PBEsol (partly with r2SCAN force constants) + T-matrix gives substitutional Cl in diamond (carbon) (charge state +1) (remark: not checked against measurements; from a small supercell, whose images affect the defect strongly; the force constants are rough) a lowest resonant phonon-scattering frequency, sharp or broad, from the scattering phase shifts of 10 THz. PBEsol ΔSCF on r2SCAN+rVV10 geometries predicts that a surface O atom (bonded to Si, and to Ga of the adsorbate; accepting an H bond from O; 0.4 Å below the adsorbate-free surface's top heavy atom) beside the adsorbed product of the step O-GaEt2* + O3 → O-GaEt(CH2CH2-OOOH)* (earlier: GaEt3 binds at O-H and loses Et as C2H6) on (101) surface of α-cristobalite SiO2 with a single-silanol density of 4.9 nm⁻² (surface concentration Γ = 0.61 nm⁻²) (remark: its lab check passed, but had no case like this; the product may have lower forms) has an O 1s core-level binding energy (CLBE, from the surface's pre-adsorption vacuum level, aligned to one measured peak) of 536.63 eV and an O 1s relative binding energy (substrate line set to zero) of -1.32 eV.